Simulation summary

* Ag2Cu5 [I4/mmm], (101) surface, 8.2 Å film: PBEsol electron work function 4.5 eV
* silicon monoselenide [#36], freestanding sheet, thickness of 3 layers: HSE06+D3 (remark: doubtful) E$_{vac}$ − E$_{CBM}$ 4.2 eV
* yttrium scandium indium nitride (YScInN$_3$) [#129], (100) surface, 6.6 Å thick: PBEsol surface energy per unit area 2.0 J/m²
* CoIn$_2$ intermetallic [#70]: HISS calculated band gap E$_g$ 0.0 eV
* hafnium tungsten molybdenum nitride (HfW$_3$Mo$_4$N$_8$) [#6]: HSE06 density of states N(E) averaged over approximately E$_F$ ± 0.4 eV 0.274 states/eV per atom
* VFeGa intermetallic [#107], (110) surface, 10.0 Å thick: HSE06 density of states N(E) averaged over approximately E$_F$ ± 0.2 eV 0.505 states/eV per atom
* Zr4NiZn3 [P4/mmm], Cu substituting for Zn (site 2 of 2), 1 in 12: vdW-DF2 (remark: doubtful: it includes the strain energy of another functional's geometry) substitutional energy 0.1 eV
* tantalum nickel germanide (TaNiGe) [#62], (100) surface, 6.2 Å thick: PBEsol electron work function 4.8 eV
* yttrium nickel phosphide (YNiP$_2$) [#119], (100) surface, 9.4 Å thick: r2SCAN density of states N(E) averaged over approximately E$_F$ ± 0.2 eV 0.454 states/eV per atom
* Ba$_6$IrPtAu$_2$ intermetallic [#146]: r2SCAN+rVV10+SOC density of states N(E) averaged over approximately E$_F$ ± 0.4 eV 0.626 states/eV per atom
* La2 O2 Sb1 [#139]: OFR2 density of states N(E) averaged over approximately E$_F$ ± 0.2 eV 0.181 states/eV per atom
* cesium strontium tin selenide (Cs$_2$SrSn$_2$Se$_4$) [#12], V$_{\mathrm{Se}}^{0}$ (3-fold site), 27 atoms per supercell: DD-r2SCANH calculated energy gap between occupied and unoccupied states 1.008 eV